Compound  Space group  Case  Theory  Remark  Result
HfF$_{4}$ adsorbed on OH-terminated 4H-SiC(0001), with one OH on each top Si atom  -  molecularly adsorbed at 1.02 per nm²  RPBE-D3//r2SCAN+rVV10  not checked against measurements; an idealized termination  electronic adsorption energy ΔE$_{ads}$, exothermic negative -1.10 eV
Si adatom on a freestanding 2H-WSe$_{2}$ monolayer  -  -  rev-vdW-DF2  such values missed their lab check  (2+/+) defect level above the top of the valence band -0.13 eV; (2+/+) defect level below the bottom of the conduction band 1.72 eV; vacuum-referenced (+2/+1) charge transition level -5.44 eV; (+/0) defect level above the top of the valence band 0.46 eV; (+/0) defect level below the bottom of the conduction band 1.14 eV; vacuum-referenced (+1/0) charge transition level -4.85 eV
polar orthorhombic (Pca21) HfO2 with Gd on 6.25% of the cation sites, Sc on 6.25% of the cation sites and compensating vacancies on 3.12% of the O sites  -  stress-free, one quasi-random Hf28Gd2Sc2O62 cell  DFT-r2SCAN  not checked against measurements  cell length a 5.254 Å; cell parameter b 5.049 Å; c-axis lattice constant 5.105 Å
a-InGaZnO (In:Ga:Zn = 1:2:1)  -  O atom (neighbours Ga at 1.91 Å (which has 3 O), Zn at 1.94 Å (4 O), Zn at 1.99 Å (4 O), In at 2.31 Å (6 O); 2.91 Å from the defect) at an O vacancy (charge +1; the missing O was bonded to 2 In and 1 Ga; nearest metals Ga at 1.9 Å, In at 2.2 Å, In at 2.3 Å, Zn at 2.9 Å and In at 3.7 Å)  LAK on r2SCAN geometries  not checked against measurements; a learned potential made the glass; this form is never the stable one in HSE06  ¹⁷O a$_{iso}$ -53.2 MHz; principal ¹⁷O hyperfine coupling constant of smallest magnitude -42.3 MHz; intermediate-magnitude ¹⁷O A-tensor principal component -42.8 MHz; ¹⁷O hyperfine tensor eigenvalue of greatest magnitude -74.5 MHz
rutile SnO$_{2}$  -  zinc incorporated on the tin sublattice complexed with niobium incorporated on the tin sublattice, charge state -1  DFT-r2SCAN  -  O Bader charge averaged over 2 atoms located 1.4 Å from the center of the defect -1.18 e; O Bader charge averaged over 2 atoms located 2.5 Å from the center of the defect -1.26 e; O Bader charge averaged over 2 atoms located 2.7 Å from the center of the defect -1.27 e; O Bader charge averaged over 2 atoms located 3.4 Å from the center of the defect -1.29 e; O Bader charge averaged over 2 atoms located 3.5 Å from the center of the defect -1.29 e; Sn Bader charge averaged over 4 atoms located 4.5 Å from the center of the defect 2.57 e
gaseous butylphosphonic acid (BuPO3H2)  -  C atom (bonded to 2 H and 2 C; C-C 1.52 to 1.53 Å), isolated molecule  RPBE ΔSCF on r2SCAN+rVV10 geometries  -  C 1s binding energy (referenced to the vacuum level, calibrated to one measured line) 290.71 eV; C 1s core-level shift with respect to C bound to 4 H atoms in gaseous CH$_{4}$ -0.13 eV
the gas-phase dissociative electron attachment e⁻ + SiMe2Cl2 → SiMeCl2 + CH3⁻  -  -  ωB97M-V//ωB97X-D3(BJ)  not checked against measurements  minimum energy thermochemically required for the reaction at 0 K 4.01 eV
rhombohedral NbLiO$_{3}$  R3c  molybdenum incorporated on the niobium sublattice  DFT-r2SCAN  the spin is unsure  number of unpaired spins in charge state +1 0.0; number of unpaired spins in charge state 0 1; number of unpaired spins in charge state -1 2; number of unpaired spins in charge state -2 3; Mo local moment for q = 0 (PAW sphere) 0.73 μ_B; Mo local moment for q = -1 (PAW sphere) 1.42 μ_B
gaseous CH2FCH=CH2⁻  -  doublet, in loosely held pieces, anion of: 3-fluoropropene  ωB97X-D3(BJ)  the ion is at best metastable  zero point energy (ZPE) 1.817 eV
amorphous Al$_{2}$O$_{3}$ with an OH coverage of 7.2 nm⁻²  -  etch step HCl(g) → Cl (held as an anion, near the surface but with no covalent bond to it) + H (on 1 OH) (HCl splitting its H-Cl bond, starting over Al and O), periodic surface cell, 1.11 nm² in area  r2SCAN+rVV10  not checked against measurements; one patch of a glass that a learned potential made; the surface is metastable, as it has a lower form  binding energy of the reactant on the surface before reaction (negative if bound) -0.53 eV; reaction energy from the separated reactants to the product -1.33 eV
clean Si(001)-(2×1)  -  reaction PH2C(CH3)3(g) → PHC(CH3)3* + H* (dissociative adsorption) at the two atoms of one dimer (bare Si and bare Si), slab model with a 2.36 nm² lateral cell  transition-state theory on RPBE//r2SCAN+rVV10  r2SCAN+rVV10 missed its lab check on barriers  log₁₀ of the first-order rate constant for reaction from the adsorbed state, in s⁻¹, at 400 °C 9.3; log₁₀ of the first-order rate constant for reaction from the adsorbed state, in s⁻¹, at 600 °C 10.2; log₁₀ of the first-order rate constant for reaction from the adsorbed state, in s⁻¹, at 800 °C 10.7; log₁₀ of the first-order rate constant for reaction from the adsorbed state, in s⁻¹, at 1000 °C 11.1
gaseous SnCl2⁻  -  doublet, anion of: tin dichloride  ωB97X-D3(BJ)  -  Hirshfeld charge of the tin atom -0.15 e; Hirshfeld charge per Cl atom -0.42 e; Hirshfeld spin population ρ$_{spin}$(Sn) 0.89; Hirshfeld spin population on each Cl atom 0.06
layered hexagonal (held flat) GaN with Sc on 50% of the cation sites  -  clamped to the wurtzite phase's (0001) plane at -1% biaxial strain, one quasi-random Ga24Sc24N48 cell  HSE06 on r2SCAN+rVV10 geometries  not checked against measurements  highest occupied eigenvalue with the wurtzite film's set to zero (anion alignment) 0.97 eV; conduction band minimum relative to that of the wurtzite film, aligned at the anions -0.45 eV
interstitial hydrogen in amorphous indium gallium oxide (In:Ga = 3:1)  -  sample #2 (180 atoms), Fermi level at the CBM, relative to ½H$_{2}$  DFT-r2SCAN  a learned potential made the glass; not checked against measurements  min. E$_{f}$ over sites (charge state +1) -1.59 eV; minimum formation energy across sites in the -1 charge state, excluding non-hydride configurations at -1 1.14 eV
interstitial H in amorphous InGaZnO4 of low density (5.24 g/cm³)  -  -  HSE06 (relaxed in HSE06)  a learned potential made the glass; not checked against measurements; some of its traps are shallow in r2SCAN, and may ionise in a larger cell  std. dev. across sites of the relative energy of OH with two neighboring trapped electrons vs. the hydride (charge -1) 0.38 eV
unsaturated bond on a Si atom bonded to three other Si atoms, close to the interface of Al$_{2}$O$_{3}$ on Si(001)  -  0.9 Å into the Si from interface 1, the upper (001) face of Si against Al2O3, total charge 0, reaction: Si-H + H2O → Si-OH + H2  DFT-HSE06  one path at one site in one model; a route with other bond changes is lower; an end point may not be fully relaxed; more than one step, with one saddle converged; not checked against measurements  E$_{a}$ (forward) 0.63 eV